Computed values

When Zn$_{3}$Au$_{4}$ in No. 148 is calculated with DFT (r2SCAN), the V$_{zz}$(Zn) is -1.31 ×10²¹ V/m², the EFG asymmetry parameter η at the Zn site is 0.43, the absolute value of the nuclear quadrupole coupling constant of zinc is 3.85 MHz and the frequency of the uppermost Zn NQR line is 1.12 MHz.
We ran DFT (r2SCAN) on Fr$_{2}$C$_{2}$O$_{4}$·H$_{2}$O in No. 15 and found that its V$_{zz}$(C) is 3.73 ×10²¹ V/m² and its EFG asymmetry parameter η at the C site is 0.21.
When Ga$_{3}$KFr$_{2}$F$_{12}$ in No. 166 is calculated with DFT (r2SCAN), the V$_{zz}$(Ga) is -9.29 ×10²¹ V/m², the EFG asymmetry parameter η at the Ga site is 0.02, the absolute value of the nuclear quadrupole coupling constant of gallium is 38.4 MHz and the frequency of the uppermost Ga NQR line is 19.2 MHz.
We ran DFT (r2SCAN) on GaMn$_{6}$ZrGe$_{5}$ in No. 187 and found that its V$_{zz}$(Zr) is -1.13 ×10²¹ V/m², its EFG asymmetry parameter η at the Zr site is 0.00, its absolute value of the nuclear quadrupole coupling constant of zirconium is 4.81 MHz, its frequency of the uppermost Zr NQR line is 1.44 MHz, its V$_{zz}$(Mn) is -5.34 ×10²¹ V/m² and its EFG asymmetry parameter η at the Mn site is 0.55.
We ran DFT (r2SCAN) on Zr$_{3}$ScSb$_{2}$ in No. 107 and found that its V$_{zz}$(Sc) is -2.92 ×10²¹ V/m², its EFG asymmetry parameter η at the Sc site is 0.00, its absolute value of the nuclear quadrupole coupling constant of scandium is 15.6 MHz and its frequency of the uppermost Sc NQR line is 3.33 MHz.
We ran DFT (r2SCAN) on Sn$_{3}$Au$_{6}$Ca$_{2}$ in No. 189 and found that its V$_{zz}$(Ca) is 0.83 ×10²¹ V/m², its EFG asymmetry parameter η at the Ca site is 0.00, its absolute value of the nuclear quadrupole coupling constant of calcium is 0.822 MHz and its frequency of the uppermost Ca NQR line is 0.176 MHz.
We ran DFT (r2SCAN) on Ta$_{2}$LaLi$_{2}$O$_{7}$ in No. 139 and found that its V$_{zz}$(Li) is 0.25 ×10²¹ V/m², its EFG asymmetry parameter η at the Li site is 0.00, its absolute value of the nuclear quadrupole coupling constant of lithium is 0.241 MHz, its frequency of the uppermost Li NQR line is 0.121 MHz, its V$_{zz}$(La) is -0.75 ×10²¹ V/m² and its EFG asymmetry parameter η at the La site is 0.00.
We ran DFT (r2SCAN) on InSc$_{3}$B$_{4}$ in No. 47 and found that its V$_{zz}$(In) is 2.98 ×10²¹ V/m², its EFG asymmetry parameter η at the In site is 0.51, its absolute value of the nuclear quadrupole coupling constant of indium is 55.7 MHz and its frequency of the uppermost In NQR line is 9.08 MHz.
We ran r²SCAN+rVV10 on Bi$_{2}$In$_{3}$Mg$_{4}$ in No. 2 and found that its V$_{zz}$(Bi) is 17.0 ×10²¹ V/m², its EFG asymmetry parameter η at the Bi site is 0.38, its absolute value of the nuclear quadrupole coupling constant of bismuth is 173 MHz and its frequency of the uppermost Bi NQR line is 28.5 MHz.
When C$_{19}$H$_{15}$BiO$_{4}$S in No. 2 is calculated with r²SCAN+rVV10, the V$_{zz}$(Bi) is 103 ×10²¹ V/m², the EFG asymmetry parameter η at the Bi site is 0.71, the absolute value of the nuclear quadrupole coupling constant of bismuth is 1047 MHz, the frequency of the uppermost Bi NQR line is 167 MHz, the V$_{zz}$(S) is -2.63 ×10²¹ V/m² and the EFG asymmetry parameter η at the S site is 0.79.
When Zn$_{8}$Ca$_{3}$Sr in No. 160 is calculated with DFT (r2SCAN), the V$_{zz}$(Sr) is -0.30 ×10²¹ V/m², the EFG asymmetry parameter η at the Sr site is 0.00, the absolute value of the nuclear quadrupole coupling constant of strontium is 2.24 MHz and the frequency of the uppermost Sr NQR line is 0.374 MHz.
We ran DFT (r2SCAN) on PbBaGeO$_{4}$ in No. 19 and found that its V$_{zz}$(Ba) is 11.6 ×10²¹ V/m², its EFG asymmetry parameter η at the Ba site is 0.11, its absolute value of the nuclear quadrupole coupling constant of barium is 65.9 MHz, its frequency of the uppermost Ba NQR line is 33.0 MHz, its V$_{zz}$(Pb) is -32.4 ×10²¹ V/m² and its EFG asymmetry parameter η at the Pb site is 0.30.